Calculated properties

[hybrid DFT (HSE06)] hexagonal SiSn (P6_3mc, hexagonal): calculated band gap = 0.7 eV